First-principles data

r²SCAN+rVV10 predicts that C16H11NO2 (P-1) has an average net Bader charge per C atom of 0.16 e, an average net Bader charge per H atom of 0.11 e, an average net Bader charge per O atom of -1.19 e and an average net Bader charge per N atom of -1.35 e.

r²SCAN+U predicts that Ra4YMn3O12 (R-3m) has an average net Bader charge per Ra atom of 1.65 e, an average net Bader charge per Y atom of 2.20 e, an average net Bader charge per Mn atom of 1.97 e and an average net Bader charge per O atom of -1.23 e.

r²SCAN+rVV10 gives C11H14ClNO (P-1) an average net Bader charge per C atom of 0.18 e, an average net Bader charge per H atom of 0.06 e, an average net Bader charge per O atom of -1.26 e, an average net Bader charge per N atom of -1.31 e and an average net Bader charge per Cl atom of -0.25 e.

r²SCAN+U gives K2PuF6 (Immm) an average net Bader charge per K atom of 0.90 e, an average net Bader charge per Pu atom of 2.78 e and an average net Bader charge per F atom of -0.76 e.

r²SCAN gives Ti2Au3 (P4/nmm) an average net Bader charge per Ti atom of 1.31 e and an average net Bader charge per Au atom of -0.88 e.

r²SCAN predicts that Ti6AlAs2 (P-62m) has an average net Bader charge per Ti atom of 0.94 e, an average net Bader charge per Al atom of -1.78 e and an average net Bader charge per As atom of -1.94 e.

r²SCAN predicts that HfTiP2 (P-6m2) has an average net Bader charge per Hf atom of 1.76 e, an average net Bader charge per Ti atom of 1.52 e and an average net Bader charge per P atom of -1.64 e.

r²SCAN+rVV10 predicts that CuIBr5 (P-1) has an average net Bader charge per Cu atom of 0.81 e, an average net Bader charge per I atom of 0.81 e and an average net Bader charge per Br atom of -0.32 e.

r²SCAN predicts that TaNbNiPt (P4mm) has an average net Bader charge per Ta atom of 0.90 e, an average net Bader charge per Nb atom of 0.84 e, an average net Bader charge per Ni atom of -0.49 e and an average net Bader charge per Pt atom of -1.26 e.

r²SCAN predicts that Ta2FeNiSn2 (I-42d) has an average net Bader charge per Ta atom of 1.14 e, an average net Bader charge per Fe atom of -0.96 e, an average net Bader charge per Ni atom of -1.12 e and an average net Bader charge per Sn atom of -0.10 e.

r²SCAN gives PbP6N12H4 (Fmm2) an average net Bader charge per Pb atom of 1.44 e, an average net Bader charge per P atom of 3.66 e, an average net Bader charge per N atom of -2.10 e and an average net Bader charge per H atom of 0.45 e.

r²SCAN gives YBiO4 (C2/c) an average net Bader charge per Y atom of 2.30 e, an average net Bader charge per Bi atom of 2.57 e and an average net Bader charge per O atom of -1.22 e.

r²SCAN gives BaCaAg4In2 (R-3m) an average net Bader charge per Ba atom of 1.27 e, an average net Bader charge per Ca atom of 1.41 e, an average net Bader charge per Ag atom of -0.63 e and an average net Bader charge per In atom of -0.07 e.

r²SCAN gives LuMn2Ge2 (I4/mmm) an average net Bader charge per Lu atom of 1.64 e, an average net Bader charge per Mn atom of 0.36 e and an average net Bader charge per Ge atom of -1.19 e.

r²SCAN gives Zr2AgGa2 (C2/m) an average net Bader charge per Zr atom of 1.38 e, an average net Bader charge per Ag atom of -0.90 e and an average net Bader charge per Ga atom of -0.93 e.

r²SCAN gives Nb4InGeC2 (P-6m2) an average net Bader charge per Nb atom of 1.30 e, an average net Bader charge per In atom of -0.55 e, an average net Bader charge per Ge atom of -0.91 e and an average net Bader charge per C atom of -1.88 e.